According to vdW-DF-cx, tetragonal Cd1 Pd2 Ti1 in P4/mmm, no. 123 has an average volume per atom of 16.2 Å^3/atom. According to PBEsol, tetragonal Al2 Rh1 Sr1 Zn1 in I4mm, no. 107 has a N(E) within ~0.2 eV of E_F of 0.530 states/eV per atom, a Voigt–Reuss–Hill shear modulus of 34.54 GPa, a Young's modulus (Voigt–Reuss–Hill average) of 89.36 GPa, a C11 of 111.5 GPa, a C12 of 40.09 GPa and a C13 of 57.83 GPa.